Computed values

r2SCAN+SOC run on ZnRh2Ba (11-20) (space group R-3m, no. 166), film thickness 11.1 Å finished: work function φ = 3.25 eV
DFT-HSE06 run on InPd2Ti2 (100) (space group P4/mbm, no. 127), film thickness 14.7 Å finished: work function φ = 3.78 eV
DFT-PBEsol run on PtCeSi (100) (space group I4_1md, no. 109), film thickness 10.2 Å finished: work function φ = 3.66 eV
DFT-r2SCAN run on AgRhSr4 (110) (space group C2/c, no. 15), film thickness 14.3 Å finished: work function φ = 2.76 eV
DFT-PBEsol run on IrRb2O2F4 (110) (space group C2/m, no. 12), film thickness 5.2 Å finished: work function φ = 3.89 eV
r2SCAN+SOC run on AuRuLa4 (100) (space group C2/c, no. 15), film thickness 8.3 Å finished: work function φ = 2.52 eV
vdW-DF3-opt2 run on NbTiSb (100) (space group I4mm, no. 107), film thickness 5.3 Å finished: work function φ = 3.95 eV
r2SCAN+D3(BJ) run on ordered Hf0.75Ti0.25Bi (space group Pmmn, no. 59), two-dimensional crystal, 1 ML finished: work function φ = 4.40 eV
MGGAC run on FeMnLaSi2 (100) (space group I-4m2, no. 119), film thickness 7.9 Å finished: work function φ = 3.78 eV
DFT (LDA) run on CoYGe2 (100) (space group Cmcm, no. 63), film thickness 8.2 Å finished: work function φ = 3.80 eV
DFT-r2SCAN run on AsSe2, neutral missing As atom in a sheet, 30-atom supercell finished: work function φ = 5.38 eV
DFT-PBEsol run on In2La4O (100) (space group I4/mmm, no. 139), film thickness 12.2 Å finished: work function φ = 2.73 eV
DFT-PBEsol run on InMg2SrGe (100) (space group I4mm, no. 107), film thickness 9.1 Å finished: work function φ = 3.45 eV
DFT-HSE06 run on eta-Sn4Au (100) (space group Ccce, no. 68), film thickness 13.1 Å finished: work function φ = 4.30 eV
r2SCAN+SOC run on GaCu2Pt5 (100) (space group Pbam, no. 55), film thickness 8.1 Å finished: work function φ = 4.99 eV
DFT-PBEsol run on CaTl3 (space group Pm-3m), (311) surface, 8.6 Å film finished: work function φ = 3.30 eV